Calculated properties

At the SevenNet-l3i5 (machine-learned potential) level, Sr2AgAuNi2Si4 (space group C222, orthorhombic) shows a B0 of 84 GPa.

According to HSE, V2Pb (space group I4/mmm, tetragonal) has a B0 of 150 GPa.

According to MACE-MPA-0 (machine-learned potential), Mn2GeSe4 (space group Cmmm, orthorhombic) (remark: not the ground state) has a B0 of 49 GPa.

According to GGA-PBEsol, PdAuAgIn (space group I-4m2, tetragonal) has a B0 of 142 GPa.

At the PET-OMAD-S (machine-learned potential) level, K3Sr3P2Sb (space group P-62m, hexagonal) shows a B0 of 30 GPa.

According to GGA-PBEsol, Zr2CdC (space group P6_3/mmc, hexagonal) has a B0 of 113 GPa.

According to PET-MAD-S 1.6+D3(BJ) (machine-learned potential), Fr2CuAgTiTe4 (space group C222, orthorhombic) has a B0 of 24 GPa.

At the PET-OMAD-S+D3(BJ) (machine-learned potential) level, CsYCdI6 (space group P312, trigonal) (remark: doubtful: it relaxed to a cell whose proportions differ from the given one's by over 8%) shows a B0 of 15 GPa.